(CH4N2)(C2N2S4) (#1), window: 50 500
functional: r²SCAN+D4
frequency of the most intense IR-active phonon from 50 to 500 cm⁻¹: 196 cm-1
integrated intensity of the strongest infrared band in the 50–500 cm⁻¹ region: 178 km/mol per formula unit
total IR intensity per unit volume between 50 and 500 cm⁻¹: 4.29 km/mol per Å³
relative contribution of the most intense infrared peak in the range 50–500 cm⁻¹ to the total intensity of the whole spectrum: 3 %
maximum phonon frequency ω_max at the Gamma point (no NAC): 3615 cm-1